r2SCAN predicts that tin incorporated on the antimony sublattice in Ga4PAs2Sb [#82] (1/4 substitution) (remark: doubtful) has a total magnetic moment per cell of 0.260 Bohr magnetons and a highest spin moment of any atom of 0.065 Bohr magnetons.

PET-OMat-S (machine-learned potential) gives a neutral native silicon interstitial in α-silicon nitride (28-site supercell, μ_N at the N-rich limit) a ΔE_f of 8.47 eV.